Within one-shot HSE06 on r2SCAN+rVV10 orbitals and geometries, a free-standing Hf0.5Zr0.5O2 slab (parent phase: polar orthorhombic Pca21, orientation: (011), cation layers: 8) (polar c axis, alternating Hf and Zr planes, 1×2 supercell, 1 OH⁻ adsorbed on the positive surface and 1 H⁺ on the negative surface per 75 Å² cell) (remark: not checked against measurements; includes the effect of the field from its faces' net charge; the bare film is only metastable) is found to have a ΔE per surface charge pair added by H2O uptake, vs. the bare slab (negative if favorable) of -2.915 eV. An ordered monolayer of the carboxylic acid C19H38O2 (R-COOH → RCOO* + ½ H2, R = octadecyl) on bare CoSi2(111), ending in a Si-Co-Si trilayer (4.1 molecules per nm², 2 per cell) was studied in rev-vdW-DF2 (remark: not checked against measurements), where its reaction energy per molecule relative to the uncoated surface and gas-phase molecules (negative = favorable) equals -2.67 eV, its monolayer formation energy per unit area from the uncoated surface and the gas (negative if favourable) equals -11.0 eV/nm² and its φ (uncoated substrate) equals 5.31 eV. Within transition-state theory with Eckart tunneling on ωB97M-V//ωB97X-D3(BJ), the gas-phase formation of Pt(CH3)3F3 and Al(CH3)2F from Pt(CH3)2F4 and Al(CH3)3 via ligand exchange (remark: not checked against measurements; the pair may be trapped as a complex) is found to have a log10 rate constant (cm3 molecule-1 s-1, 100 °C, high-P limit) of -22.2, a log10 rate constant (cm3 molecule-1 s-1, 200 °C, high-P limit) of -20.9, a log10 rate constant (cm3 molecule-1 s-1, 300 °C, high-P limit) of -20.0 and a log10 rate constant (cm3 molecule-1 s-1, 400 °C, high-P limit) of -19.3. The band of the wag of CH2 bonded to C and Si (mixed with the rock of CH3 bonded to C; one mode per cell) at the reacting site after the step O-H* + Si(nPr)Cl3 → O-Si(nPr)Cl2* + HCl on α-cristobalite SiO2(101) with a single-silanol density of 4.9 nm⁻² (1.6 nm² supercell) was studied in r2SCAN+rVV10 (remark: the product may have lower forms), where its participation of the named motion in the band equals 72 %. Within r2SCAN ΔSCF, a H_i-V_O pair in alpha-SnO (charge +1, atom: O with 4 Sn at 2.19 to 2.29 Å, 2.6 Å from the defect) (remark: such values missed their lab check; the H fills the vacancy) is found to have a ΔBE(O 1s) vs. defect-free bulk of 0.23 eV, an O 1s initial-state CLS vs. defect-free bulk of 0.33 eV and a core-hole screening component of the oxygen 1s XPS chemical shift vs. the defect-free crystal of -0.10 eV. Within HSE06+rVV10 on r2SCAN+rVV10 geometries, single Cs atom on freestanding h-BN monolayer with a 21.8° tilt grain boundary of pentagon-heptagon (5-7) pairs containing N-N bonds (remark: the same calculation in r2SCAN+rVV10 missed its lab check) is found to have an E_sheet + E_free atom − E_sheet+atom at the most stable site of 0.13 eV, a saddle-point energy for permeation relative to the free atom of 9.85 eV, a most favourable site energy, adatom on the perfect sheet taken as zero of 0.16 eV and a ΔE_TS for passing through the sheet (ref. adatom on pristine sheet) of 10.13 eV. Within DFT (r2SCAN), an O atom (bonded to 3 In and 1 Zn; 3.43 Å from the defect) at an O vacancy (charge 0; the missing O was bonded to 2 In and 2 Zn; nearest metals In at 1.6 Å, In at 1.9 Å, Zn at 2.3 Å, Zn at 2.7 Å and Zn at 2.9 Å) in amorphous In-Ga-Zn oxide (In:Ga:Zn = 5:1:6) (remark: such values missed their lab check; a learned potential made the glass; the sign means little, as η is near 1) is found to have a ¹⁷O C_Q of -1.83 MHz and a η (EFG) of 0.90. Within HSE06-D3//r2SCAN+rVV10, pyridine adsorbed on hydroxylated α-Al2O3(0001), with 5.1 terminal OH and 5.1 bridging OH per nm² (coverage 0.73 per nm², intact) (remark: not checked against measurements; a bond of the surface opens) is found to have an adsorbate binding energy E_b (more negative = stronger binding) of -1.41 eV. the monoclinic β polymorph of Ga2O3 (C2/m) with O-site I doping (site fraction 5.56%, dopant density 3.2×10²¹/cm³) (neutral dopants repeated periodically, site with 3 Ga neighbors of which 1 tetrahedral, r2SCAN lattice constants of the undoped host, SOC neglected) was studied in DFT (r2SCAN) (remark: not checked against measurements), where its calculated band gap E_g of the undoped host equals 2.965 eV. Within HSE06 on r2SCAN+rVV10 geometries, beryllium-doped ZrO2 in the polar Pca2_1 phase, Be on 3.12% of cation sites with compensating V_O on 1.56% of O sites ((001) film, -2% biaxial strain, Zr31BeO63 SQS cell, homogeneous polarization switching with polar and spacer layers interchanged) is found to have a calculated band gap (at the transition state) of 5.52 eV. the gas-phase dissociation Pt(CO)2(NMe3)⁺ → Pt(CO)2 + NMe3⁺ was studied in ωB97M-V//ωB97X-D3(BJ) (remark: not checked against measurements), where its energy change on dissociation at 0 K equals 1.32 eV. Within r2SCAN+rVV10 with HSE06 band edges, the point defect Ta_Mg in ordered Mg0.75Cd0.25Te (P-43m, no. 215) (alloy with ordered site occupancies, growth conditions best suited to forming the defect, μ_Ta − μ_Ta(elemental) = -0.09 eV, μ_Mg − μ_Mg(elemental) = -1.42 eV) (remark: not checked against measurements) is found to have a charge-state +2 formation energy (E_F at the VB maximum) of 0.25 eV, a charge-state +1 formation energy (E_F at the VB maximum) of 0.99 eV, a charge-state 0 formation energy (E_F at the VB maximum) of 3.23 eV, a charge-state -1 formation energy (E_F at the VB maximum) of 5.80 eV, a charge-state -2 formation energy (E_F at the VB maximum) of 8.89 eV and a defect formation energy E^f for a mid-gap Fermi level of 2.37 eV. Within r2SCAN on HSE06 geometries, a Si_Zr-Si_Zr pair in monoclinic ZrO2 (P21/c, no. 14) (charge +1, spin 1/2, about C1 symmetry, nucleus: Si with 4 O at 1.64 to 1.66 Å, part of the defect, 2.89 Å from the atom with the most spin) is found to have a spin density integrated over the atom's Voronoi cell of -0.005 electrons. Within rev-vdW-DF2, the band of the bend of SiH bonded to two Ge and Si (the higher in wavenumber of 2 such; one mode per cell) at the reacting site after the step BH3(g) → BH2* + H* (at the two atoms of one dimer (bare Si and bare Si)) on clean Si0.25Ge0.75(001)-2×1 (2.5 nm² supercell) (remark: the product may have lower forms) is found to have a band position (harmonic approximation) of 583 cm-1. the elementary step SiHF2* + * → SiF2* + H* on Mo5Si3(110) with Si termination was studied in RPBE//rev-vdW-DF2, where its reaction barrier measured from the adsorbed reactant equals 0.82 eV. the gas-phase dissociative ionization e⁻ + MnCp2 → MnCp⁺ + Cp + 2 e⁻ was studied in CCSD(T)//ωB97X-D3(BJ) (remark: not checked against measurements; some of this molecule's thresholds have a large triples correction; a ground state's spin is unsure), where its thermodynamic threshold (T = 0 K) equals 9.85 eV. Within PBEsol on r2SCAN geometries, one impact of a neutral 5 eV Cl atom on free-standing SLG (at normal incidence, lateral offsets 1.10 Å and 1.11 Å from two C atoms at the top, surface at 0 K, at F_max on the projectile) (remark: not checked against measurements; one trajectory, not a mean) is found to have a potential energy V (zero for the slab at rest with the projectile far away) of 2.39 eV. A V_N-C_N pair in beta-Si3N4 (N sites: CN = 3 to Si, d_avg = 1.73 Å, and CN = 3 to Si, d_avg = 1.74 Å, M = 1 μB (q = +1), 0 μB (q = 0), metastable at q = +1) was studied in HISS (remark: one charge is never the lowest (negative U); such values missed their lab check), where its Franck–Condon shift d_FC in charge state +1, from the geometry of charge state 0 equals 1.11 eV and its Franck–Condon shift d_FC in charge state 0, from the geometry of charge state +1 equals 1.34 eV. Within transition-state theory on HSE06-D3(BJ)//r2SCAN+rVV10, the etch step *AsH + HF(g) → F (on 1 Ga) + *AsH-H (HF splitting its H-F bond; once the site has reacted with 1 HF) on pristine GaAs(110) (1.35 nm² supercell) (remark: not checked against measurements) is found to have a log₁₀[r(1 Torr, 250 °C)/s⁻¹] for reaction from the gas phase (r per free site) of -1.4, a log₁₀[r(1 Torr, 600 °C)/s⁻¹] for reaction from the gas phase (r per free site) of 0.4, a log10 of the rate constant in s⁻¹ for reaction from the adsorbed state at 25 °C of -8.7, a log10 of the rate constant in s⁻¹ for reaction from the adsorbed state at 250 °C of 0.8 and a log10 of the rate constant in s⁻¹ for reaction from the adsorbed state at 600 °C of 5.9. Within rev-vdW-DF2, the reaction 1/2 [CoCl2]2(g) + 2 SiH(CH3)3(g) → Co(s) + 2 SiCl(CH3)3(g) + H2(g) (remark: this method missed its lab check, putting depositions too far uphill) is found to have an electronic contribution to the reaction energy of -2.77 eV, a reaction free energy at 200 °C with each gas at 1 bar of -2.82 eV, a reaction free energy at 300 °C with each gas at 1 bar of -2.83 eV and a reaction free energy at 400 °C with each gas at 1 bar of -2.84 eV. interstitial H in amorphous In-Si oxide (In:Si = 5:1) (mean over sites) was studied in DD-PBE0 (remark: a learned potential made the glass; not checked against measurements; only 6 of 18 sites gave a value; in r2SCAN it would probably ionise first at some sites; a larger cell would probably lower r2SCAN's barrier at some sites), where its smallest single-jump barrier for metal-bonded H to form a hydroxyl group, charge state -1 equals 0.97 eV. Re on In's site in free-standing monolayer InSe was studied in r2SCAN+rVV10 (remark: such values missed their lab check), where its acceptor ionization energy (-1/0) equals 1.99 eV, its (-1/0) thermodynamic transition level below the conduction band edge equals 0.08 eV and its charge-state transition energy E(0/-1) on the absolute vacuum scale equals -4.28 eV. A V_Ga-Mg_Ga pair in zinc-blende GaP (lowest-energy structure taken separately for each charge) was studied in DFT (r2SCAN) (remark: the pair may not be bound; not checked against measurements), where its ΔV_rel (q = -4, E_F = E_V) equals -3.4 Å3, its relaxation volume (charge state -4, electron reservoir at the CBM) equals 8.9 Å3, its lower bound over defect orientations of the formation energy change per unit tensile biaxial strain in the (001) plane, charge -4, Fermi level at VBM equals 14 meV/%, its largest (most positive) strain derivative of the formation energy among defect orientations, (001) biaxial tension, charge state -4, Fermi level at the valence band maximum equals 36 meV/%, its strain sensitivity of the defect formation energy under [110] uniaxial tensile stress, signed minimum over orientations (q = -4, Fermi level at VBM) equals 6 meV/% and its formation energy change per unit tensile strain under [110] uniaxial stress, highest value over orientations, q = -4, E_F at the valence band maximum equals 23 meV/%. Within r2SCAN ΔSCF on r2SCAN+rVV10 geometries, a C atom (bonded to 3 H and C; one of 6 alike) of intact adsorbed SiH2(NHtBu)2 on bare Cu(111) (coverage 0.67 per nm²) (remark: not checked against measurements) is found to have an initial-state part of the C 1s shift (relative to C bonded to 3 H and C in gaseous SiH2(NHtBu)2, after adding the adsorbate-free surface's work function) of 1.24 eV. a Ge dangling bond (backed by two Ge and one O) with P in place of the Ge near the interface of GeO2 on Ge(001) (0.8 Å into the Ge from interface 1) was studied in HISS (remark: one site in one model; one charge is only metastable; the same calculation in HSE06 missed its lab check), where its (+1/0) charge transition level above the Ge VBM equals -0.43 eV. The band of the skeletal bend at CH bonded to two C and two Mo (the lower in wavenumber of 2 such; 2 modes per cell) at the reacting site before the step C5H5* + H* → CpH (earlier: CpH dissociates at a bond to H) on Mo(110) (clean) (1.1 nm² supercell) was studied in DFT (PBEsol) (remark: such values missed their lab check in r2SCAN+rVV10), where its intensity-weighted band center in the harmonic approximation equals 552 cm-1. A surface Zn atom (bonded to 4 O; 1.3 Å below the adsorbate-free surface's top heavy atom) beside intact adsorbed iPrOH on hydroxylated wurtzite ZnO(0001) with a bridging OH density of 5.6 × 10¹⁴ cm⁻² (surface coverage 0.92 nm⁻²) was studied in PBEsol ΔSCF on r2SCAN+rVV10 geometries (remark: the slab has an unscreened polarization field; the slab's own field lowers the top's lines by roughly 0.2 eV against the substrate's; at best metastable, as a reacted form is lower; a bond of the surface opens), where its E_B(Zn 2p3/2) − E_B(substrate Zn 2p3/2) equals 0.57 eV. The reaction O-H* + Cu(hfac)(vtms) → O-Cu(vtms)* + Hhfac (first ligand exchange; vtms = vinyltrimethylsilane) on hydroxylated monoclinic-phase HfO2 (-111), OH site density 2.3 per nm² terminal plus 2.3 per nm² bridging (surface cell area 1.31 nm²) was studied in rev-vdW-DF2//r2SCAN+rVV10 (remark: r2SCAN+rVV10 missed its lab check on barriers; a higher saddle may lie on the way; a lower path may exist; other bonds change too; the path ends above the lowest product, and the step's own rise may be far lower), where its overall barrier height, largest energy difference between any state and a later, higher one, counting desorption equals 2.22 eV. Within optB88-vdW//rev-vdW-DF2, the reaction Hf(N(CH3)2)2(NH3)* → Hf(HN(CH3)2)(N(CH3)2)(NH2)* on Hf/N-terminated HfN(100) (remark: the same calculation in rev-vdW-DF2 missed its lab check; further bonds break past the saddle) is found to have a reaction barrier measured from the adsorbed reactant of 0.99 eV. Within hybrid DFT (HSE06), O-deficient site (V_O) with added F close to the a-La2O3/a-SiO2 interface (1.8 Å deep in a-La2O3, measured from interface 1) (remark: one site in one model; includes a wider rearrangement of the stack; involves a charge at which the stack's own anions bond to each other; an unsure charge correction; this method missed its lab check) is found to have a +3/+1 trap level above the valence band edge of amorphous La2O3 of 1.44 eV. The point defect C_i in ZB InP (q = +2, n_def = 1 × 10²⁰ cm⁻³, no scattering by free carriers) was studied in PBEsol (partly with r2SCAN force constants) + T-matrix and Boltzmann transport (remark: the same calculation in r2SCAN missed its lab check on dopants that give free carriers; the defect's scattering is probably a little low; from a small supercell, whose images affect the defect strongly), where its lattice thermal conductivity at 300 K with a boundary scattering length of 20 nm equals 3.00 W/(m·K), its lattice thermal conductivity at 300 K with a boundary scattering length of 100 nm equals 5.12 W/(m·K) and its lattice thermal conductivity at 300 K with a boundary scattering length of 1000 nm equals 7.36 W/(m·K). Within G0W0@ωB97X-D3(BJ)//ωB97X-D3(BJ), gaseous tBu-dad (name: 1,4-di-tert-butyl-1,4-diazabutadiene) (remark: not checked against measurements) is found to have an E_B of occupied level 18 (numbered from the HOMO, degenerate levels grouped) of 21.4 eV, an E_B of occupied level 19 (numbered from the HOMO, degenerate levels grouped) of 22.4 eV, an E_B of occupied level 20 (numbered from the HOMO, degenerate levels grouped) of 24.9 eV, an E_B of occupied level 21 (numbered from the HOMO, degenerate levels grouped) of 25.4 eV, an E_B of occupied level 22 (numbered from the HOMO, degenerate levels grouped) of 28.1 eV and an E_B of occupied level 23 (numbered from the HOMO, degenerate levels grouped) of 28.7 eV.